{"formula": "In5GaN6", "sg": "P3m1", "case": "neutral missing N atom (site 6 of 6), relative to the pure elements, supercell of 36 atoms", "xc": "PBEsol", "defect formation enthalpy ΔH_f [eV]": 1.81}
{"formula": "Sn2Si3Ge5", "sg": "Cm", "case": "neutral Si vacancy (site 1 of 2), 30-atom cell, from the pure elements", "xc": "PET-OMAD-S (machine-learned potential)", "defect formation enthalpy ΔH_f [eV]": 2.09}
{"formula": "In4Te2SeS", "sg": "P3m1", "case": "neutral missing In atom (site 1 of 4), relative to the pure elements, supercell of 32 atoms", "xc": "PBE+D3(BJ)", "defect formation enthalpy ΔH_f [eV]": 2.49}
{"formula": "Si3GeSn2", "sg": "P3m1", "case": "neutral Sn-on-Ge antisite, 24-atom cell, from the pure elements", "xc": "LDA", "remark": "doubtful: it includes the strain energy of another functional's geometry", "defect formation enthalpy ΔH_f [eV]": 0.31}
{"formula": "Ag4Br3Cl", "sg": "Pm-3m", "case": "neutral missing Br atom, relative to the pure elements, supercell of 32 atoms", "xc": "PBE", "defect formation enthalpy ΔH_f [eV]": 1.59}
{"formula": "MgCdZnO3", "sg": "P2_1", "case": "neutral Zn antisite on the Cd site, relative to the pure elements, supercell of 24 atoms", "xc": "PBEsol", "defect formation enthalpy ΔH_f [eV]": -0.79}
{"formula": "WTiC2", "sg": "P-6m2", "case": "neutral Ti vacancy, 32-atom cell, from the pure elements", "xc": "PBEsol", "remark": "doubtful", "defect formation enthalpy ΔH_f [eV]": 5.40}
{"formula": "Ag2BiO3", "sg": "Pc", "case": "neutral missing Bi atom (site 2 of 2), relative to the pure elements, supercell of 24 atoms", "xc": "MACE-MPA-0 (machine-learned potential)", "defect formation enthalpy ΔH_f [eV]": 4.68}